atomic Al adsorbed on Al-terminated γ-TiAl(110) precovered with 17.5 Al per nm², slab area 1.37 × 10⁻¹⁴ cm² per cell / r2SCAN+rVV10//rev-vdW-DF2 (remark: the same calculation in rev-vdW-DF2 missed its lab check on clean surfaces; the slab's lower magnetic state isn't used) / formation energy relative to the Al bulk phase 0.15 eV / adsorption energy relative to that on the clean surface (positive = destabilized) -0.15 eV
dissociation step *Zn(C2H5)2Cl → *Zn(C2H5)Cl + *C2H5 on the (110) facet of W / r2SCAN+rVV10//rev-vdW-DF2 (remark: the same calculation in rev-vdW-DF2 missed its lab check; a bond is so stretched that an adsorbate may be little more than its pieces; the path may not begin at the reactant's pose; a reactant or product has no intact minimum; further bonds break past the saddle) / activation energy from the adsorbed reactant 0.01 eV